| Compound | Space group | System | experiment | Method | Remark | Result |
|---|---|---|---|---|---|---|
| A15 Mo3Si | Pm-3n | -3% biaxial strain in the (001) plane | - | DFT (PBEsol) | - | reflectance (589 nm) 55.88 %; index of refraction n for 589 nm light 4.097; optical extinction coefficient at a wavelength of 589 nm 3.341; index of refraction n for 193 nm light 1.798; optical extinction coefficient at a wavelength of 193 nm 2.597 |
| tetragonal Pd4CuAgSn2 | P4/nmm, no. 129 | - | - | TASK | doubtful | reflectance (589 nm) 63.81 %; optical extinction coefficient at a wavelength of 589 nm 2.708 |
| Cd2Sn2STe3 | P4mm | on the lattice of Pb2Sn2STe3 | - | DFT (PBEsol) | - | reflectance (589 nm) 54.92 %; index of refraction n for 589 nm light 4.043; index of refraction n for 193 nm light 1.251; optical extinction coefficient at a wavelength of 193 nm 1.701 |
| hexagonal NbCo3Ge2 | P6_3/mmc, no. 194 | - | - | DFT (PBEsol) | - | reflectance (589 nm) 55.11 %; index of refraction n for 589 nm light 4.105; optical extinction coefficient at a wavelength of 589 nm 3.243; index of refraction n for 193 nm light 2.247; optical extinction coefficient at a wavelength of 193 nm 2.274 |
| monoclinic Zr2TiPd2Ni2As4 | Pm, no. 6 | - | - | LAK | - | reflectance (589 nm) 52.01 %; index of refraction n for 589 nm light 3.498; optical extinction coefficient at a wavelength of 589 nm 2.988; index of refraction n for 193 nm light 1.895; optical extinction coefficient at a wavelength of 193 nm 1.976 |
| orthorhombic Nb4AlGa | Cmmm, no. 65 | - | - | DFT (PBEsol) | - | reflectance (589 nm) 55.91 %; index of refraction n for 589 nm light 3.845; optical extinction coefficient at a wavelength of 589 nm 3.378; index of refraction n for 193 nm light 1.357; optical extinction coefficient at a wavelength of 193 nm 2.637 |
| trigonal KMoOsO6 | P312, no. 149 | constrained to the KCrOsO6 lattice | - | DFT (PBEsol) | - | reflectance (589 nm) 13.41 %; index of refraction n for 589 nm light 2.113; optical extinction coefficient at a wavelength of 589 nm 0.264; index of refraction n for 193 nm light 2.051; optical extinction coefficient at a wavelength of 193 nm 0.464 |
| tetragonal BaAgSbO4 | P-42c, no. 112 | - | - | DFT (r2SCAN) | - | reflectance (589 nm) 10.09 %; index of refraction n for 589 nm light 1.927; optical extinction coefficient at a wavelength of 589 nm 0.077; index of refraction n for 193 nm light 1.859; optical extinction coefficient at a wavelength of 193 nm 0.438 |
| rhombohedral Zr2AuAl3 | R-3m, no. 166 | - | - | DFT (PBEsol) | - | reflectance (589 nm) 52.92 %; index of refraction n for 589 nm light 3.344; optical extinction coefficient at a wavelength of 589 nm 3.089; index of refraction n for 193 nm light 1.182; optical extinction coefficient at a wavelength of 193 nm 2.533 |
| orthorhombic Sb2Te2Se | Immm, no. 71 | - | - | mBJ | - | reflectance (589 nm) 62.52 %; optical extinction coefficient at a wavelength of 589 nm 4.213; index of refraction n for 193 nm light 1.293; optical extinction coefficient at a wavelength of 193 nm 1.141 |
| rhombohedral graphite (C) | R-3m | +0.5% uniaxial strain along [11-20] | unstrained C (diamond, Fd-3m): refractive index = 2.417 (visible light) | rev-vdW-DF2 | - | reflectance (589 nm) 28.18 %; index of refraction n for 589 nm light 2.579; optical extinction coefficient at a wavelength of 589 nm 1.247; index of refraction n for 193 nm light 0.947; optical extinction coefficient at a wavelength of 193 nm 0.416 |
| orthorhombic TiVCr2N4 | Pmmm, no. 47 | at 4 GPa | - | DFT (r2SCAN) | - | reflectance (589 nm) 40.12 %; index of refraction n for 589 nm light 2.107; optical extinction coefficient at a wavelength of 589 nm 2.103; index of refraction n for 193 nm light 2.207; optical extinction coefficient at a wavelength of 193 nm 1.769 |
| cubic Lu3ScSb4 | Pm-3m, no. 221 | +1.5% [111] uniaxial strain | - | DFT (PBEsol) | - | reflectance (589 nm) 44.56 %; index of refraction n for 589 nm light 3.584; index of refraction n for 193 nm light 1.520; optical extinction coefficient at a wavelength of 193 nm 2.114 |
| orthorhombic Hf3GeO | Cmcm, no. 63 | +1.2% [100] uniaxial strain | - | DFT (r2SCAN) | - | reflectance (589 nm) 50.01 %; index of refraction n for 589 nm light 3.121; optical extinction coefficient at a wavelength of 589 nm 2.827; index of refraction n for 193 nm light 1.867; optical extinction coefficient at a wavelength of 193 nm 1.841 |
| tetragonal CrRh2Pb | I4/mmm, no. 139 | biaxially strained by +2% in the (001) plane, cell otherwise fixed | - | DFT (r2SCAN) | - | reflectance (589 nm) 62.13 %; index of refraction n for 589 nm light 3.654; optical extinction coefficient at a wavelength of 589 nm 4.115; index of refraction n for 193 nm light 1.546; optical extinction coefficient at a wavelength of 193 nm 1.941 |
| cubic Ta3NbAl12 | Im-3m, no. 229 | - | - | DFT (PBEsol) | - | reflectance (589 nm) 51.44 %; index of refraction n for 589 nm light 1.752; optical extinction coefficient at a wavelength of 589 nm 2.619; index of refraction n for 193 nm light 1.323; optical extinction coefficient at a wavelength of 193 nm 2.890 |
| triclinic Hg4Se3S | P-1, no. 2 | - | - | HSE12 | doubtful: the cells may differ in a second way, such as a distortion that only some of them made, so their differences needn't come from the stated change | reflectance (589 nm) 23.92 % |
| tetragonal Cd5Se4Te | I4/mmm, no. 139 | - | - | TPSS | - | reflectance (589 nm) 36.31 %; index of refraction n for 589 nm light 3.925; optical extinction coefficient at a wavelength of 589 nm 0.629; optical extinction coefficient at a wavelength of 193 nm 1.675 |
| tetragonal Nb2Au | I4/mcm, no. 140 | - | - | DFT (r2SCAN) | - | reflectance (589 nm) 58.37 %; index of refraction n for 589 nm light 3.231; optical extinction coefficient at a wavelength of 589 nm 3.625; index of refraction n for 193 nm light 1.433; optical extinction coefficient at a wavelength of 193 nm 1.661 |
| monoclinic Cu2CdSnS4 | C2, no. 5 | - | - | rev-vdW-DF2 | - | reflectance (589 nm) 33.34 %; index of refraction n for 589 nm light 2.788; optical extinction coefficient at a wavelength of 589 nm 1.543; index of refraction n for 193 nm light 1.520; optical extinction coefficient at a wavelength of 193 nm 1.974 |
| orthorhombic CuAg | Pmma, no. 51 | - | - | DFT (r2SCAN) | - | reflectance (589 nm) 75.37 %; index of refraction n for 589 nm light 0.942; optical extinction coefficient at a wavelength of 589 nm 3.395; optical extinction coefficient at a wavelength of 193 nm 1.333 |
| B11 TiAu | P4/nmm, no. 129 | (110) plane strained biaxially by -1.5% | - | DFT (PBEsol) | - | reflectance (589 nm) 56.98 %; index of refraction n for 589 nm light 3.697; optical extinction coefficient at a wavelength of 589 nm 3.509; index of refraction n for 193 nm light 1.188; optical extinction coefficient at a wavelength of 193 nm 2.375 |
| tetragonal RuPt8 | I4/mmm, no. 139 | - | - | DFT (PBEsol) | - | reflectance (589 nm) 77.41 %; index of refraction n for 589 nm light 2.191 |
| cubic ZrIr3B | Pm-3m, no. 221 | constrained to the SmIr3B lattice | - | DFT (PBEsol) | - | reflectance (589 nm) 45.46 %; index of refraction n for 589 nm light 4.874; optical extinction coefficient at a wavelength of 589 nm 1.116; index of refraction n for 193 nm light 1.848; optical extinction coefficient at a wavelength of 193 nm 1.833 |
| WPtS3Se | Pm | - | - | rev-vdW-DF2 | - | reflectance (589 nm) 37.67 %; index of refraction n for 589 nm light 2.976; optical extinction coefficient at a wavelength of 589 nm 1.813; index of refraction n for 193 nm light 1.804; optical extinction coefficient at a wavelength of 193 nm 1.879 |
| tetragonal Hg3S2Se | P-4m2, no. 115 | - | - | DFT (r2SCAN) | - | reflectance (589 nm) 28.14 %; index of refraction n for 589 nm light 3.037; index of refraction n for 193 nm light 1.866; optical extinction coefficient at a wavelength of 193 nm 1.252 |
| trigonal Al6N2P3As | P3m1, no. 156 | at 8 GPa | - | GAM | - | reflectance (589 nm) 24.69 %; index of refraction n for 589 nm light 2.971; optical extinction coefficient at a wavelength of 589 nm 0.111; index of refraction n for 193 nm light 1.974; optical extinction coefficient at a wavelength of 193 nm 2.563 |
| monoclinic Nb2MoWSe8 | Pm, no. 6 | (001) plane strained biaxially by +2% | - | MVS | doubtful: the cells may differ in a second way, such as a distortion that only some of them made, so their differences needn't come from the stated change | reflectance (589 nm) 35.02 %; index of refraction n for 589 nm light 3.751; optical extinction coefficient at a wavelength of 589 nm 0.720; index of refraction n for 193 nm light 1.713; optical extinction coefficient at a wavelength of 193 nm 2.153 |
| orthorhombic PtCu3 | Pmm2, no. 25 | -1% [010] uniaxial strain | - | DFT (PBEsol) | - | reflectance (589 nm) 63.75 %; index of refraction n for 589 nm light 2.372; optical extinction coefficient at a wavelength of 589 nm 3.847; optical extinction coefficient at a wavelength of 193 nm 1.681 |
| trigonal Ta2MoS2Se4 | P3m1, no. 156 | - | - | rev-vdW-DF2 | - | reflectance (589 nm) 38.15 %; index of refraction n for 589 nm light 3.963; optical extinction coefficient at a wavelength of 589 nm 0.999; index of refraction n for 193 nm light 1.675; optical extinction coefficient at a wavelength of 193 nm 2.204 |
| trigonal GeSnS2Te2 | P-3m1, no. 164 | - | - | DFT (LDA) | - | reflectance (589 nm) 41.58 %; index of refraction n for 589 nm light 2.889; optical extinction coefficient at a wavelength of 589 nm 2.158; index of refraction n for 193 nm light 1.276; optical extinction coefficient at a wavelength of 193 nm 2.028 |
| tetragonal MoCuAl2 | P4/mmm, no. 123 | biaxially strained by +2.4% in the (100) plane, cell otherwise fixed | - | DFT (PBEsol) | - | reflectance (589 nm) 47.68 %; index of refraction n for 589 nm light 3.310; optical extinction coefficient at a wavelength of 589 nm 2.594; index of refraction n for 193 nm light 1.979; optical extinction coefficient at a wavelength of 193 nm 2.585 |